Computed values

Rh [Fm-3m], (331) surface, unreconstructed, vicinal to (111) by LDA on rescaled PBEsol geometries (remark: not checked against measurements) -> WF 5.14 eV [experiment: Rh (Fm-3m): work function 4.98 eV (thermionic emission)]
fluorinated wurtzite ZnO (10-10) surface with an F coverage of 11.9 nm⁻², ligand transfer F* + Ga(CH3)3 → CH3* + GaF(CH3)2, which hands CH3 to a top Zn atom (originally bonded to 4 F and 1 O), simulation cell with a 1.34 nm² cross-section parallel to the surface by ωB97M-V//r2SCAN+rVV10 (remark: not checked against measurements; the surface is metastable, as it has a lower form) -> reaction energy from the separated reactants to the separated products, in the surface's lowest form found 0.13 eV
yttrium-doped ZrO2 in the polar Pca2_1 phase, Y on 6.25% of cation sites with compensating V_O on 1.56% of O sites, σ = 0, one Zr30Y2O63 SQS supercell, coherent polarization reversal with polar/spacer layer exchange by r2SCAN+rVV10 (remark: not checked against measurements) -> polarization reversal barrier 32.9 meV per formula unit, ΔE(reversed − initial), same dopant site occupancy 16.2 meV per formula unit, P_sp (half the switching charge along c) 47.4 μC/cm2
bare (-111) surface of monoclinic ZrO2, ligand transfer O* + SF4 → O-SF3* + F*, which hands F to a top Zr atom (originally bonded to 6 O), simulation cell with a 1.33 nm² cross-section parallel to the surface by r2SCAN+rVV10 (remark: not checked against measurements) -> energy of adsorption before the reaction step (negative if bound) -0.93 eV, reaction energy relative to the separated reactants -1.85 eV, best-site reaction energy, ΔE_r, with the separated reactants as the zero of energy -1.93 eV
amorphous InGaZnO4 (cooled at 270 K/ps), O atom (bonded to 1 In, 1 Ga and 1 Zn; to 2 In, 1 Ga and 1 Zn without the defect; 3.02 Å from the defect) at an O vacancy holding one H (charge +1; as H on metal; the missing O was bonded to 1 In and 3 Zn; nearest metals Zn at 1.9 Å, Zn at 2.3 Å, In at 2.6 Å, Zn at 2.9 Å and Ga at 3.2 Å) by r2SCAN (remark: such values missed their lab check; a learned potential made the glass; includes a lasting rearrangement of the glass) -> ¹⁷O C_Q 2.93 MHz, asymmetry parameter of the nuclear quadrupole interaction 0.61
CH3NCCH2(ads) on NiSi2(111) with Si termination by r2SCAN+rVV10//rev-vdW-DF2 (remark: the same calculation in rev-vdW-DF2 missed its lab check) -> ΔE_ads (negative for stable adsorption) -2.36 eV, formation energy taking CH4(g), NH3(g) and H2(g) as reference states 3.33 eV
bare W(110), tetrakis(dimethylamido)hafnium adsorbed on a full inhibitor layer of bis(dimethylamino)dimethylsilane (bound by SiMe2(NMe2)2 → SiC4H12N* + C2H6N*; 1.3 per nm²), less one molecule per cell,, 1.48 nm² cell by transition-state theory on rev-vdW-DF2//r2SCAN+rVV10 (remark: not checked against measurements; with estimated vibrations) -> molecular desorption activation energy from the local Arrhenius slope at 250 °C 2.04 eV, decadic logarithm of the molecular desorption rate constant in s⁻¹ at 150 °C -0.6, decadic logarithm of the molecular desorption rate constant in s⁻¹ at 250 °C 4.0, decadic logarithm of the molecular desorption rate constant in s⁻¹ at 350 °C 7.2
gas-phase ion-pair formation e⁻ + BH2(NHMe) → BH(NHMe)⁺ + H⁻ + e⁻ by PBE0-D3(BJ)//ωB97X-D3(BJ) (remark: not checked against measurements) -> thermochemical threshold E_th(0 K) 10.51 eV
Ti(OiPr)4 adsorbed on β-Si3N4(0001) with 6.0 NH2 and 6.0 NH per nm², adsorbed without dissociation, 0.67/nm² by r2SCAN+rVV10 -> adsorbate charge state from Bader charge analysis (net charge, electron gain negative) -0.08 e, change in vacuum level on adsorption 0.29 eV
reaction 12/13 Al3Ta(s) + AlH3(N(CH3)3)(g) → 9/13 Al4C3(s) + AlN(s) + 12/13 TaC(s) + 6 H2(g) by optB88-vdW//rev-vdW-DF2 (remark: this method missed its lab check, putting depositions too far uphill) -> electronic energy of reaction -3.27 eV, reaction free energy at 200 °C with each gas at 1 bar -6.88 eV, reaction free energy at 300 °C with each gas at 1 bar -7.42 eV, reaction free energy at 400 °C with each gas at 1 bar -7.97 eV
Cl-covered NiAl(110) (CsCl structure type), 4.3 Cl atoms nm⁻², random deposition followed by annealing, mean value from 2 model surfaces, 93 Å² per periodic surface cell by LAK + Boltzmann transport (remark: the same calculation in r2SCAN missed its lab check on pure metals) -> surface diffuseness 1 − p (0 = fully specular) 0.639, surface-scattering contribution to the resistivity–thickness product per surface, thick-film limit, averaged over current directions 8.89 μΩ cm nm, (ρ − ρ_bulk)·d per surface of a thick film, current parallel to [001] 7.01 μΩ cm nm, (ρ − ρ_bulk)·d per surface of a thick film, current parallel to [1-10] 10.77 μΩ cm nm
glassy In2O3, In atom (neighbours O at 2.04, 2.14 and 2.17 Å; nearest metal In at 3.27 Å; 1.9 Å from the defect) with the most spin in its sphere at an O vacancy (charge +1; the missing O was bonded to 4 In; nearest metals In at 1.9 Å, In at 2.2 Å, In at 2.2 Å, In at 2.7 Å and In at 4.0 Å) by r2SCAN (remark: not checked against measurements; a learned potential made the glass; it may ionize in a larger cell; this method's Ga and In couplings were 30 to 70% too small in two measured radicals; the isotropic part lacks core polarization; this form is never the stable one in HSE06) -> A_iso(¹¹⁵In) 3465 MHz, principal hyperfine parameter A_ii of ¹¹⁵In (smallest in magnitude) 3382 MHz, principal value of A(¹¹⁵In) with the second-largest magnitude 3387 MHz, principal hyperfine parameter A_ii of ¹¹⁵In (largest in magnitude) 3625 MHz
reaction HCOOH* → HCO* + OH* on Ru(0001) precovered with 1.3 PhEt per nm², 1.59 nm² cell, PhEt: ethylbenzene by rev-vdW-DF2 -> d(C–O) at the transition state for the bond being cleaved 1.93 Å, imaginary frequency of the transition state (magnitude, rigid slab) 285 cm^-1, total net Bader charge of the adsorbed species in the TS geometry -0.81 e, ZPVE correction to the forward barrier height -0.05 eV
A-lanthana, O-site vacancy (V(O)), 4-fold La-coordinated O site, mean distance 2.39 Å, total magnetic moment 0 μB for q = +2 and 1 μB for q = +1, metastable configuration for q = +1 by DD-r2SCAN (remark: the host also self-traps holes; such values missed their lab check) -> photon energy of vertical emission on hole capture at charge +1, if radiative 3.07 eV, vertical optical ionization energy, hole to the valence band, initial charge state +2 5.34 eV
Si32C16O48H32 supercell representing OSG (SiCOH) with one CH2 bridge per three oxygen bridges, reaction Si-C + H2O → Si-OH + H-C of one molecule with one Si-C bond, for one 1.86 Å Si–C bond selected for low transition-state energy, attacked Si coordinated by 3 O and 1 C, leaving C by 2 H and 2 Si, at 110°, 110° and 112° to the breaking bond by transition-state theory on r2SCAN+rVV10 (remark: not checked against measurements; the glass is a bond-switching model; may be several orders of magnitude too high; no tunnelling or back reaction) -> log₁₀ of the elementary-step rate constant in s⁻¹ once the molecule has reached the bond, at 25 °C -20.7, log10 of the reaction rate per bond in s⁻¹ at 25 °C, in equilibrium with the gas at 1 bar -20.7
O_Si in CoSi(100) (Co/Si-terminated, site depth 0.6 Å), oxygen relaxes away from the ideal site by BEEF-vdW on rescaled rev-vdW-DF2 geometries (remark: the same calculation in rev-vdW-DF2 missed its lab check on pure metals; the clean slab may be magnetic) -> incorporation energy of O in place of Si (vs. gaseous H2O less H2 for O, crystalline Si for the removed atom) 1.82 eV
[TeOF6]2- in aqueous media, pentagonal-bipyramidal environment, total spin 0 by B3LYP-D4/C-PCM with no outer waters -> maximum harmonic vibrational wavenumber 748 cm^-1
MoO2I2 + CH3OH → Mo(OHCH2O)(OH)I2 (addition, gas phase) by PBE0-D3(BJ)//ωB97X-D3(BJ) (remark: not checked against measurements) -> reaction enthalpy ΔH_r (298 K) 7.8 kJ/mol
Mg in place of one Ti atom 4.0 Å below the Al-terminated Al3Ti(110) surface by rev-vdW-DF2 (remark: this method missed its lab check on pure metals) -> energy to replace one titanium atom with magnesium using the elemental solids as reservoirs 1.49 eV
amorphous Al2O3 with 7.2 OH per nm², reaction Ru(PhEt)(Et-chd) → Ru(PhEt)* + Et-chd (Ru(PhEt)(Et-chd) = (1-ethyl-1,4-cyclohexadiene)(ethylbenzene)ruthenium), 1.11 nm² cell, gas at 10 Pa by transition-state theory on HSE06-D3(BJ)//r2SCAN+rVV10 (remark: r2SCAN+rVV10 missed its lab check on sticking probabilities; a lower path may exist; an upper limit; from a constrained structure, not a true saddle; one patch of a glass that a learned potential made; the slab has a lower form; with estimated vibrations) -> Arrhenius activation energy E_a with the adsorbed state as initial state, T = 250 °C 2.56 eV, log10 k_fwd (k_fwd in s⁻¹, adsorbed reactant) at 250 °C -12.4, log10 of the reactive sticking coefficient at 250 °C -19.2
pristine molybdenum (110) substrate, C atom (bonded to 2 H and 2 C; one of 2 alike) of intact adsorbed 3-hexyne, surface concentration Γ = 0.89 nm⁻² by RPBE ΔSCF on r2SCAN+rVV10 geometries (remark: not checked against measurements) -> core-level C 1s binding-energy shift (relative to C bonded to 2 H and 2 C in gaseous hexyne, after adding the adsorbate-free surface's work function) -1.87 eV
dissociative electron attachment to gas-phase SiFCl2Br yielding Br⁻ and SiFCl2 by PBE0-D3(BJ)//ωB97X-D3(BJ) (remark: not checked against measurements) -> thermochemical threshold E_th(0 K) 0.69 eV
copper (Cu) [#225], freestanding (111) thin film (t = 1.86 nm), thickness of 9 atomic planes by RPBE on rescaled r2SCAN geometries (remark: this method missed its lab check on elements' work functions) -> WF 4.56 eV
Ni_3 cluster on 1L-MoSe2, lowest-energy structure found, unreacted with the surface by r2SCAN+rVV10 (remark: this method missed its lab check; rests on an intact structure that is metastable against reacting with the surface) -> E_b/n relative to isolated adatoms (positive = attractive) 0.04 eV, reaction energy for cluster(N) → cluster(N−1) + isolated adatom, all adsorbed 0.24 eV, energy per atom relative to the bulk metal 1.97 eV, binding energy per atom relative to free atoms (positive = bound) 2.88 eV